Simulation summary

At the LDA level, monoclinic sodium magnesium carbide (NaMg7C12) (space group C2/m, No. 12) (close pair) (remark: doubtful: it includes the strain energy of another functional's geometry) shows a pairwise interaction energy ΔE_int (positive = repulsive) of 0.104 eV.
According to r2SCAN, hexagonal Sr-Au-Ga compound SrAu6Ga4 (space group P-6m2, No. 187) has a lattice constant a of 7.424 Å and a lattice constant c of 4.350 Å.